{"formula": "Ir5Mn", "sg": "No. 65", "case": "(010) facet, 11.4 Å thin film", "xc": "SevenNet-l3i5 (machine-learned potential)", "surface energy σ [J/m²]": 2.37}
{"formula": "AlCu2Ni3", "sg": "No. 164", "case": "(0001) facet, 18.5 Å thin film", "xc": "LDA", "remark": "doubtful: it includes the strain energy of another functional's geometry", "surface energy σ [J/m²]": 2.44}
{"formula": "silver sulfite", "sg": "No. 14", "case": "(001) facet, 9.4 Å thin film", "xc": "HSE06", "surface energy σ [J/m²]": 0.21}
{"formula": "Ag5BiTe6", "sg": "No. 12", "case": "(010) facet, 12.4 Å thin film", "xc": "HSE06", "remark": "doubtful: it includes the strain energy of another functional's geometry", "surface energy σ [J/m²]": 0.33}
{"formula": "cubic BiRb3", "sg": "No. 225", "case": "(110) facet, 15.8 Å thin film", "xc": "MS-PBEl", "remark": "doubtful: it includes the strain energy of another functional's geometry", "surface energy σ [J/m²]": 0.18}
{"formula": "La5PtZn4", "sg": "No. 123", "case": "(110) facet, 10.5 Å thin film", "xc": "HSE06", "remark": "doubtful: it includes the strain energy of another functional's geometry", "surface energy σ [J/m²]": 0.80}
{"formula": "AsC2SnTa4", "sg": "No. 187", "case": "(11-20) facet, 8.1 Å thin film", "xc": "HSE06", "remark": "doubtful: it includes the strain energy of another functional's geometry", "surface energy σ [J/m²]": 2.36}
{"formula": "Cu2Mg3Rh", "sg": "No. 164", "case": "(10-10) facet, 7.6 Å thin film", "xc": "PBEsol", "surface energy σ [J/m²]": 1.26}
{"formula": "Pt2CuIn4", "sg": "R-3m", "case": "(11-20) surface, 6.4 Å film", "xc": "r2SCAN", "surface energy σ [J/m²]": 0.94}
{"formula": "NSnY2", "sg": "No. 194", "case": "(11-20) facet, 8.7 Å thin film", "xc": "PBEsol", "surface energy σ [J/m²]": 1.34}
{"formula": "ScHf2N3", "sg": "P-3m1", "case": "(10-10) surface, 11.0 Å film", "xc": "r²SCAN+SOC", "remark": "doubtful: it includes the strain energy of another functional's geometry", "surface energy σ [J/m²]": 3.06}
{"formula": "RhTaO4", "sg": "P2/c", "case": "(001) surface, 10.2 Å film", "xc": "BEEF-vdW", "remark": "doubtful: it includes the strain energy of another functional's geometry", "surface energy σ [J/m²]": 1.56}
{"formula": "BeNaP", "sg": "No. 187", "case": "(11-20) facet, 20.1 Å thin film", "xc": "LDA", "remark": "doubtful: it includes the strain energy of another functional's geometry", "surface energy σ [J/m²]": 1.08}
{"formula": "AsC2SbTa4", "sg": "No. 187", "case": "(11-20) facet, 8.3 Å thin film", "xc": "SevenNet-0 (machine-learned potential)", "surface energy σ [J/m²]": 1.59}
{"formula": "AuCu4Y5", "sg": "No. 123", "case": "(110) facet, 9.8 Å thin film", "xc": "HSE06", "remark": "doubtful: it includes the strain energy of another functional's geometry", "surface energy σ [J/m²]": 1.10}
{"formula": "CeCu2Si2", "sg": "I4/mmm", "case": "(100) surface, 4.0 Å film", "xc": "r2SCAN", "surface energy σ [J/m²]": 1.71}
{"formula": "Al8In", "sg": "No. 139", "case": "(100) facet, 17.6 Å thin film", "xc": "LDA", "remark": "doubtful: it includes the strain energy of another functional's geometry", "surface energy σ [J/m²]": 0.97}
{"formula": "GaIn2P2Sb", "sg": "No. 119", "case": "(100) facet, 4.2 Å thin film", "xc": "PET-MAD-S 1.6+D3(BJ) (machine-learned potential)", "surface energy σ [J/m²]": 0.60}
{"formula": "Ag2In4LaPd", "sg": "No. 166", "case": "(10-10) facet, 6.7 Å thin film", "xc": "PBEsol", "surface energy σ [J/m²]": 0.94}
{"formula": "V3Al", "sg": "P4/mmm", "case": "(110) surface, 10.8 Å film", "xc": "PBEsol", "surface energy σ [J/m²]": 2.52}
{"formula": "Pb2SeSn2Te3", "sg": "No. 12", "case": "(010) facet, 6.7 Å thin film", "xc": "HSE06", "remark": "doubtful: it includes the strain energy of another functional's geometry", "surface energy σ [J/m²]": 0.45}
{"formula": "Mo3NZn2", "sg": "No. 213", "case": "(001) facet, 8.4 Å thin film", "xc": "r2SCAN", "surface energy σ [J/m²]": 2.52}
{"formula": "ScPdIn2", "sg": "Cmcm", "case": "(001) surface, 10.9 Å film", "xc": "r2SCAN", "surface energy σ [J/m²]": 1.33}
{"formula": "Pd5V2", "sg": "No. 15", "case": "(001) facet, 10.4 Å thin film", "xc": "HSE06", "remark": "doubtful: it includes the strain energy of another functional's geometry", "surface energy σ [J/m²]": 1.58}
{"formula": "VW2Ge3Si3", "sg": "I4mm", "case": "(110) surface, 6.8 Å film", "xc": "MACE-MPA-0 (machine-learned potential)", "surface energy σ [J/m²]": 1.45}
{"formula": "ZrNb2WN4", "sg": "P3m1", "case": "(11-20) surface, 7.4 Å film", "xc": "PET-OMAD-S (machine-learned potential)", "surface energy σ [J/m²]": 2.24}
{"formula": "TaW6", "sg": "No. 139", "case": "(100) facet, 4.8 Å thin film", "xc": "PET-OMAD-S (machine-learned potential)", "surface energy σ [J/m²]": 4.08}
{"formula": "Li6NCl3", "sg": "P-3m1", "case": "(11-20) surface, 7.2 Å film", "xc": "LDA", "remark": "doubtful: it includes the strain energy of another functional's geometry", "surface energy σ [J/m²]": 0.55}
{"formula": "Ag3Al2Cu", "sg": "No. 99", "case": "(110) facet, 8.6 Å thin film", "xc": "PET-OMAD-S (machine-learned potential)", "surface energy σ [J/m²]": 1.14}
{"formula": "In2PSb", "sg": "No. 11", "case": "(010) facet, 8.3 Å thin film", "xc": "HSE06", "remark": "doubtful: it includes the strain energy of another functional's geometry", "surface energy σ [J/m²]": 0.41}
{"formula": "Rh5Zn", "sg": "P4/mmm", "case": "(101) surface, 7.8 Å film", "xc": "r²SCAN+D3(BJ)-ATM", "surface energy σ [J/m²]": 2.57}
{"formula": "La2CuSi", "sg": "R3m", "case": "(11-20) surface, 8.4 Å film", "xc": "r2SCAN", "surface energy σ [J/m²]": 1.00}